Q: What does r²SCAN+U give for the (010) In₂V₂O₇ surface in Cm (top layer In, then 2 O)?
A: The theoretical surface gap is 0.56 eV.